Simulation summary

AlN (aluminium nitride) [P6_3mc], periodically ordered alloy containing 1 In_Al per 8 Al lattice sites, hexagonal wurtzite, P3m1-symmetric Al7InN8 cell with no net charge, shear deformation in the (10-10)[-12-10] system, otherwise stress-free
functional: r2SCAN
strain energy (at 21% shear strain): 154.4 meV/atom
strain energy (at 22.3% shear strain): 170.9 meV/atom
strain energy (at 24.5% shear strain): 197.8 meV/atom
strain energy (at 28% shear strain): 238.0 meV/atom